Computed values

formula; symmetry; case; theory; remark; result
cubic MgZn7Se8; F-43m; arsenic-on-zinc substitution, alloy with ordered site occupancy, 4b crystallographic site with 4 adjacent selenium atoms, 2.47 Å away on average; DD-RSH-CAM; a charge may not be stable; "(+3/+2) charge transition level above the VBM 0.14 eV; (+3/+2) charge transition level below the CBM 3.06 eV"
gaseous SiMe3(hfac); -; name: (hexafluoroacetylacetonato)trimethylsilane; ωB97X-D3(BJ); -; "widest angle at silicon between Si–C and Si–O bonds 167 deg; O–Si–O valence angle 62 deg"